{"compound": "the reaction Zr(cyclo[C(CH2)CHCHCHCH])* → Zr* + cyclo[C(CH2)CHCHCHCH]* on Si-terminated ZrSi2(021) (axes c < a < b)", "method": "rev-vdW-DF2", "remark": "this method puts whole depositions too far uphill", "reaction energy (each species adsorbed separately) [eV]": 1.51}
{"compound": "MoBr4* + H* → MoBr3* + HBr* on Mo/Si-terminated tetragonal MoSi2(110)", "method": "optB88-vdW//rev-vdW-DF2", "remark": "this method puts whole depositions too far uphill", "reaction energy (each species adsorbed separately) [eV]": 1.62}
{"compound": "amorphous ZrO2", "system": "reaction Zr-O + HBr → Zr-Br + H-O of one molecule with one Zr-O bond, lowest found in a search over such bonds", "method": "r2SCAN+rVV10", "remark": "this method missed its lab check on reaction energies; a learned potential made the glass; the search is unsure in glasses with a metal; the attacked bond doesn't fully break", "reaction energy (from the free gas and the empty glass, negative if favourable) [eV]": -0.49}
{"compound": "*CHCHCCH + *O → *CHCCHC + *OH on Ir(100)", "method": "RPBE//rev-vdW-DF2", "remark": "not checked against measurements", "reaction energy (each species adsorbed separately) [eV]": 0.14}